Computed values

compound, space group, case, functional, "n(0) (IPA, with SOC)", long-wavelength birefringence in the independent-particle approximation with spin-orbit coupling
LiPbBr3, R3c, "gap: HSE06, wavelength: 589, thickness: 500", "PBE with spin-orbit coupling, by independent particles and with the shift to HSE06's gap, at long wavelengths", 2.20, 0.064
BiTeI, P3m1, "gap: HSE06, wavelength: 589, thickness: 500", "PBE with spin-orbit coupling, by independent particles and with the shift to HSE06's gap, at long wavelengths", 4.01, 0.733
LuNaO2, I41/amd, "gap: HSE06, wavelength: 589, thickness: 500", "PBE with spin-orbit coupling, by independent particles and with the shift to HSE06's gap, at long wavelengths", 1.89, 0.025
AuAgLu2Te4, P21, "gap: HSE06, wavelength: 589, thickness: 500", "PBE with spin-orbit coupling, by independent particles and with the shift to HSE06's gap, at long wavelengths", 3.24, 0.271
Be2Mg3Te5, Cmc21, "gap: HSE06, wavelength: 589, thickness: 500", "PBE with spin-orbit coupling, by independent particles and with the shift to HSE06's gap, at long wavelengths", 2.48, 0.016
In2BeAt4, P21, "gap: HSE06, wavelength: 589, thickness: 500", "PBE with spin-orbit coupling, by independent particles and with the shift to HSE06's gap, at long wavelengths", 2.83, 0.117